First-principles data

Task: estimate the LDA+SOC result for the L12 UIr3 (111) surface (thickness t = 11.6 Å).
Answer: surface energy 2.53 J m⁻²

Task: estimate the r²SCAN result for a (001)-oriented surface of cubic SrRhAs (strontium rhodium arsenide) in No. 198 (thickness t = 6.5 Å).
Answer: surface energy 1.06 J m⁻²